At the PBE level, Ga8P7As (space group R3) (+1% biaxial strain in the (0001) plane) (remark: doubtful: the gap is so narrow that the bands may be crossed or inverted) shows a calculated smallest direct gap of 0.144 eV.
In experiments on WO3 (P21/c), the smallest direct gap is 3.5 eV (direct optical gap, photoelectrochemical). According to r²SCAN, WO₃ (space group P4̄2₁m) has a calculated smallest direct gap of 1.500 eV.
According to GLLB-SC, SrPbTiSnO6 (space group R3m) has a calculated smallest direct gap of 5.048 eV.
According to GW (G₀W₀@PBEsol), CaCdF₄ (space group P4/mmm) (+1.6% isotropic strain within the (100) plane) has a calculated smallest direct gap of 7.070 eV.